When gaseous WO2(OMe) (name: methoxodioxotungsten) is calculated with ωB97M-V//ωB97X-D3(BJ), the W 5d share of the extra electron's orbital in the relaxed anion is 58 %, the W 6s share of the extra electron's orbital in the relaxed anion is 38 % and the root-mean-square radius of the extra electron's orbital in the relaxed anion is 1.6 Å.

When gaseous WO2(NH2) (name: amidodioxotungsten) is calculated with ωB97M-V//ωB97X-D3(BJ), the W 5d share of the extra electron's orbital in the relaxed anion is 59 %, the W 6s share of the extra electron's orbital in the relaxed anion is 37 % and the root-mean-square radius of the extra electron's orbital in the relaxed anion is 1.6 Å.

When gaseous WO2S (name: dioxosulfidotungsten) is calculated with ωB97M-V//ωB97X-D3(BJ), the W 5d share of the extra electron's orbital in the relaxed anion is 60 %, the W 6s share of the extra electron's orbital in the relaxed anion is 28 %, the O 2p share of the extra electron's orbital in the relaxed anion is 8 % and the root-mean-square radius of the extra electron's orbital in the relaxed anion is 1.5 Å.

When gaseous WO2Br2 (name: dibromodioxotungsten) is calculated with ωB97M-V//ωB97X-D3(BJ), the W 5d share of the extra electron's orbital in the relaxed anion is 60 %, the Br 4p share of the extra electron's orbital in the relaxed anion is 20 %, the O 2p share of the extra electron's orbital in the relaxed anion is 10 %, the W 6s share of the extra electron's orbital in the relaxed anion is 5 %, the share of the extra electron's orbital in the relaxed anion that lies outside the free atoms' occupied shells is 4 % and the root-mean-square radius of the extra electron's orbital in the relaxed anion is 1.8 Å.

When gaseous WO2I (name: iododioxotungsten) is calculated with ωB97M-V//ωB97X-D3(BJ) (remark: spin-contaminated), the W 5d share of the extra electron's orbital in the relaxed anion is 64 %, the W 6s share of the extra electron's orbital in the relaxed anion is 29 %, the O 2p share of the extra electron's orbital in the relaxed anion is 5 % and the root-mean-square radius of the extra electron's orbital in the relaxed anion is 1.6 Å.